Calculated properties

| crystal | space group | case | functional | remark | result |
|---|---|---|---|---|---|
| Pt-Zn-Sn compound Pt9ZnSn2 | No. 123 | Pb dopant on a Sn site, sublattice concentration 1/8 | DFT-r2SCAN | - | near-Fermi-level density of states (DOS, window half-width ≈ 0.4 eV) 0.528 states/eV per atom |
| palladium nickel platinum germanide PdNi5PtGe4 | No. 156 | neutral vacant Ni site (next to 6 Ge, 4 Ni and 1 Pt), 33 atoms/cell | HISS | - | near-Fermi-level density of states (DOS, window half-width ≈ 0.4 eV) 0.328 states/eV per atom |
| molybdenum phosphide MoP | No. 194 | (0001) biaxial strain, ε_∥ = +1% | DFT-PBEsol | - | near-Fermi-level density of states (DOS, window half-width ≈ 0.4 eV) 0.414 states/eV per atom |
| MgZn2-type Na2Ba | - | W dopant on a Na site (site 1 of 2), sublattice concentration 1/24 | vdW-DF3-opt1 | - | near-Fermi-level density of states (DOS, window half-width ≈ 0.4 eV) 0.955 states/eV per atom |
| La6RhZn2 | P-62m | neutral Rh interstitial, 27-atom cell | r2SCAN+SOC | - | near-Fermi-level density of states (DOS, window half-width ≈ 0.4 eV) 1.104 states/eV per atom |
| Sc-Co-Ni-Ga compound Sc2CoNiGa10 | No. 123 | neutral vacant Ga site (next to 8 Ga and 4 Sc), 28 atoms/cell | r2SCAN+SOC | - | near-Fermi-level density of states (DOS, window half-width ≈ 0.4 eV) 0.326 states/eV per atom |
| HfTa3C2As2 | No. 156 | Sn dopant on an As site (next to 3 Hf and 3 Ta), sublattice concentration 1/8 | r2SCAN+SOC | - | near-Fermi-level density of states (DOS, window half-width ≈ 0.4 eV) 0.249 states/eV per atom |
| Ta5Si3N | No. 193 | - | r2SCAN+SOC | - | near-Fermi-level density of states (DOS, window half-width ≈ 0.4 eV) 0.353 states/eV per atom |
| Au-Sn-Bi compound Au2SnBi | No. 187 | - | BEEF-vdW | - | near-Fermi-level density of states (DOS, window half-width ≈ 0.4 eV) 0.408 states/eV per atom |
| W-Co compound WCo8 | No. 139 | Ir dopant on a Co site (next to 10 Co and 2 W), sublattice concentration 1/24 | DFT-r2SCAN | - | near-Fermi-level density of states (DOS, window half-width ≈ 0.4 eV) 0.999 states/eV per atom; near-E_F spin polarization -42.43 %; total spin magnetic moment of the cell 36.93 μ_B; maximum atom-resolved spin moment 1.803 μ_B |
| pyrite-type PdSe2 | - | Bi dopant on a Pd site, sublattice concentration 1/8 | DFT-PBEsol | - | near-Fermi-level density of states (DOS, window half-width ≈ 0.4 eV) 0.532 states/eV per atom |
| magnesium zinc aluminum germanide Mg3ZnAl3Ge2 | No. 157 | neutral Zn antisite on the Al site, 27 atoms/cell | DFT (LDA) | - | near-Fermi-level density of states (DOS, window half-width ≈ 0.4 eV) 0.274 states/eV per atom |
| Y-Pt-Pd-Sn compound Y3PtPd2Sn3 | No. 157 | neutral Pd antisite on the Y site, 27 atoms/cell | DFT-PBEsol | - | near-Fermi-level density of states (DOS, window half-width ≈ 0.4 eV) 0.491 states/eV per atom |
| V4W5 | I4/mmm | Ti substituting for V, 12.5% Ti | r2SCAN+SOC | - | near-Fermi-level density of states (DOS, window half-width ≈ 0.4 eV) 0.837 states/eV per atom |
| Nb2CN | Cmc21 | neutral Nb vacancy, 32-atom cell | HSE12 | - | near-Fermi-level density of states (DOS, window half-width ≈ 0.4 eV) 0.309 states/eV per atom |
| strontium silver silicide SrAgSi | No. 194 | K dopant on a Sr site, sublattice concentration 1/8 | r2SCAN+SOC | - | near-Fermi-level density of states (DOS, window half-width ≈ 0.4 eV) 0.700 states/eV per atom |
| Mg4LaZn | Pmma | neutral Zn vacancy, 24-atom cell | optB86b-vdW | - | near-Fermi-level density of states (DOS, window half-width ≈ 0.4 eV) 0.651 states/eV per atom |
| Ru-Cu-Al compound Ru5CuAl6 | No. 12 | - | AM05 | - | near-Fermi-level density of states (DOS, window half-width ≈ 0.4 eV) 0.564 states/eV per atom |
| Y4RuPt3 | P4/mmm | neutral Pt vacancy (site 1 of 2), 32-atom cell | vdW-DF2 | - | near-Fermi-level density of states (DOS, window half-width ≈ 0.4 eV) 0.497 states/eV per atom |
| WTiMo2Se7S | No. 1 | intermediate pair configuration | DFT-r2SCAN | - | near-Fermi-level density of states (DOS, window half-width ≈ 0.4 eV) 0.310 states/eV per atom |
| TiSnS2Se2 | No. 8 | - | HISS | doubtful: the average over energy may be far from the value at the Fermi level itself, and can even change the other way | near-Fermi-level density of states (DOS, window half-width ≈ 0.4 eV) 0.030 states/eV per atom |
| hafnium silicide Hf3Si2 | No. 127 | Cd dopant on a Hf site (4-fold site), 8.33% Cd substitution | DFT-HSE06 | - | near-Fermi-level density of states (DOS, window half-width ≈ 0.4 eV) 0.386 states/eV per atom |
| Y-Pd-Ga compound YPd3Ga4 | No. 123 | Ag dopant on a Pd site (8-fold site), 16.7% Ag substitution | DFT-HSE06 | - | near-Fermi-level density of states (DOS, window half-width ≈ 0.4 eV) 0.389 states/eV per atom |
| Nb2PtAl3 | R-3m | - | revTPSS | - | near-Fermi-level density of states (DOS, window half-width ≈ 0.4 eV) 0.515 states/eV per atom |